Computed values

Compound & Symmetry & System & Functional & Remark & Result \\
\hline
MgGd₂Ge₂ & P4/mbm & - & DFT (PBEsol) & - & density of states within about 0.2 eV of the Fermi level 0.338 states/eV per atom; spin polarisation near the Fermi level -4.47 %; largest spin moment on one atom 6.822 μB \\
HfTi₃CN₃ & Amm2 & - & PET-OMat-S (machine-learned potential) & - & lowest optical phonon at the zone centre (negative if imaginary) 152.9 cm⁻¹ \\
Sn₂Si₃C₄Ge & P3m1 & - & rev-vdW-DF2 & - & volume 14.6 Å³ per atom \\
MnCoPd₃Ni₃ & P4mm & under uniaxial strain of +1% in the [001] direction & DFT (PBE) & - & computed band gap 0.00 eV \\
MgZn2-type ZrRu₂ & - & - & PET-OMat-S (machine-learned potential) & - & formation energy -0.37 eV per atom \\
ZnSCl & P21/m & - & r2SCAN+D3(BJ) & - & formation energy -0.85 eV per atom \\
Zr₃Co₃Ge₂Si & P-6 & - & DFT (PBE) & doubtful & magnetic moment 0.08 μB per atom \\
TiMoN & C2 & - & SevenNet-l3i5 (machine-learned potential) & - & volume 12.1 Å³ per atom \\
B11 TiAu & P4/nmm & - & DFT (PBEsol) & - & density of states within about 0.2 eV of the Fermi level 0.523 states/eV per atom; mean Fermi velocity 4.242 10⁵ m/s; Drude plasma energy (mean over directions) 4.008 eV; Drude plasma energy (in the basal plane) 4.412 eV; Drude plasma energy (along c) 3.041 eV; resistivity times mean free path, ρλ (mean over directions) 13.85 10⁻¹⁶ Ω m² \\
hcp Cd & P63/mmc & at 4.5 GPa & DFT (PBEsol) & doubtful: the cell may not be fully relaxed & change in volume -8.014 % \\
MoMnN & I-4m2 & - & DFT (PBEsol) & doubtful: it includes the strain energy of another functional's geometry & formation energy -0.34 eV per atom \\
HfZr₃Ti₂N₆ & Amm2 & biaxially strained by -3% in the (001) plane & r2SCAN meta-GGA & - & volume 10.8 Å³ per atom \\